Calculated properties

Crystal & Symmetry & Functional & Result \\
\hline
triclinic SmHP$_{4}$O$_{12}$ & P$\bar{1}$ & DFT (r2SCAN) & electron density of states mass 0.54 m_e; effective density of conduction states at 300 K 9.8e+18 per cm³; distance to the next conduction band 0.58 eV; hole mass 18 m_e; hole density of states mass 15 m_e; effective density of valence states at 300 K 1.5e+21 per cm³ \\
C8H8Br2 & P21/c & r2SCAN+rVV10 & electron density of states mass 1.9 m_e; effective density of conduction states at 300 K 6.4e+19 per cm³; distance to the next conduction band 0.12 eV; hole mass 4.7 m_e; hole density of states mass 9.7 m_e; effective density of valence states at 300 K 7.6e+20 per cm³ \\
orthorhombic Mg$_{14}$ZnCrO$_{16}$ & Pmmm & r2SCAN+U & electron density of states mass 2.3 m_e; effective density of conduction states at 300 K 8.7e+19 per cm³; distance to the next conduction band of its spin 0.24 eV; distance to the conduction bottom of the other spin 0.29 eV; hole mass 8.2 m_e; hole density of states mass 5.0 m_e \\
Bi3Ga5O12 & Ia-3d & DFT (r2SCAN) & electron density of states mass 7.6 m_e; effective density of conduction states at 300 K 5.3e+20 per cm³; distance to the next conduction band 0.00 eV; hole mass 2.0 m_e; hole density of states mass 3.0 m_e; effective density of valence states at 300 K 1.3e+20 per cm³ \\